Calculated properties

CaGeCS [Pmm2] by DFT-PBE (remark: without LO-TO splitting) -> highest zone-center phonon frequency 599 cm-1
YLuTa2O8 [P2] by MACE-MPA-0+D3(BJ) (machine-learned potential) (remark: without LO-TO splitting) -> highest zone-center phonon frequency 792 cm-1
FeCoGa2 [P2_1, #4] by SevenNet-l3i5 (machine-learned potential) (remark: without LO-TO splitting) -> highest zone-center phonon frequency 271 cm-1
CoNiSi2 [P4/mmm], -2.4% biaxial strain in the (100) plane by DFT-PBEsol (remark: without LO-TO splitting) -> highest zone-center phonon frequency 406 cm-1
Zn4S3Te [Cm] by PET-MAD-S 1.6 (machine-learned potential) (remark: without LO-TO splitting) -> highest zone-center phonon frequency 307 cm-1
Ni9Pt2Co [P4/mmm, #123] by EAM (force field) (remark: without LO-TO splitting) -> highest zone-center phonon frequency 305 cm-1
CoNiAs2 [P-3m1, #164], -1.6% strain applied along the [11-20] axis by PET-MAD-S 1.6 (machine-learned potential) (remark: without LO-TO splitting) -> highest zone-center phonon frequency 306 cm-1
LuTi5 [P6/mmm, #191] by MACE-MPA-0 (machine-learned potential) (remark: doubtful: it relaxed to a cell whose proportions differ from the given one's by over 8%; without LO-TO splitting) -> highest zone-center phonon frequency 111 cm-1